| crystal | symmetry | method | remark | formation energy with respect to the Fm$\bar{3}$m phases of curium monoxide and CdO [meV per atom] |
|---|---|---|---|---|
| cubic Cm$_{3}$CdO$_{4}$ | Pm$\bar{3}$m | LDA+U+SOC | not the ground state; doubtful: it includes the strain energy of another functional's geometry | -12.10 |